DFT results

1. monoclinic MoAu [P21/m, #11]: AM05 (remark: doubtful) density of states within about 0.2 eV of the Fermi energy 0.548 states/eV per atom
2. orthorhombic Y2Mn4SnSi3 [Amm2, #38]: optB88-vdW density of states within about 0.2 eV of the Fermi energy 0.663 states/eV per atom, spin polarisation near the Fermi level -23.30 %, maximum local spin moment 1.901 μ_B
3. hexagonal AgMgZn4 [P-6, #174]: MS2 (remark: doubtful: it includes the strain energy of another functional's geometry) formation energy referenced to the P-62m phases of AgZn5 and AgMg5 -20.99 meV/atom
4. tetragonal Ta3Fe [P4/mmm, #123]: PBEsol softest optical mode frequency at q = 0 (negative if unstable) 106.0 cm⁻¹
5. trigonal Rb2AgRhH6 [P-3m1, #164], -3% biaxial strain in the (0001) plane: r2SCAN softest optical mode frequency at q = 0 (negative if unstable) 27.81 cm⁻¹, average high-frequency dielectric constant 3.532, n∞ (orientational average) 1.879, double refraction (ne − no) 0.393
6. monoclinic NiPtPd8Bi2 [C2/m, #12], at 4.5 GPa: HSE06 density of states within about 0.4 eV of the Fermi energy 0.493 states/eV per atom
7. tetragonal SrCuGa3 [I4mm, #107]: PBEsol softest optical mode frequency at q = 0 (negative if unstable) 83.64 cm⁻¹, ρab (phonon-limited, 300 K) 11.40 uOhm cm, c-axis ρe-ph at 300 K 14.83 uOhm cm, electron-phonon coupling constant λ 0.418, electron mean free path at 300 K 10.02 nm
8. orthorhombic In4AuSb5 [Imm2, #44]: PBEsol softest optical mode frequency at q = 0 (negative if unstable) 20.24 cm⁻¹